gas-phase reaction SeH(SMe) → Se + MeSH
functional: r2SCAN-D4//PBE0-D3(BJ)
remark: not checked against measurements
ΔH$_{rxn}$ at 298 K: 195.6 kJ mol⁻¹

gas-phase reaction MoOBr4 + SiH4 → Mo(O)HBr3 + SiH3Br
functional: ωB97M(2)//PBE0-D3(BJ)
remark: not checked against measurements
ΔH$_{rxn}$ at 298 K: -24.3 kJ mol⁻¹

the gas-phase reaction La(iBu)3 → LaH(iBu)2 + Me2C=CH2
functional: ωB97M(2)//PBE0-D3(BJ)
remark: not checked against measurements
ΔH$_{rxn}$ at 298 K: 109.6 kJ mol⁻¹

insertion reaction MoOCl$_{3}$ + SiH$_{2}$ → MoO(SiH$_{2}$Cl)Cl$_{2}$ in the gas phase
functional: PW6B95-D3(BJ)//ωB97X-D3(BJ)
remark: the same calculation in ωB97M-V missed its lab check on transition metals' reaction enthalpies
Δ$_{r}$H(298 K): -260.4 kJ mol⁻¹